Simulation summary

antifluorite Rb2S (space group Fm-3m)
functional: PBEsol
K_0: 18 GPa

ordered Ge0.9Si0.1 (space group R3m)
functional: PBE0
remark: doubtful: the k-mesh, or the interpolation on it, may be too coarse
calculated band gap E_g: 1.34 eV

alpha-MgH2 (space group P42/mnm)
functional: HSEsol
calculated minimum direct band gap: 5.744 eV

SnVS4 (space group P-3m1)
functional: optB86b-vdW
density of states within about 0.4 eV of the Fermi energy: 0.420 states/eV per atom
spin polarization near E_F: -20.60 %
largest single-site spin moment (m_max): 0.574 μ_B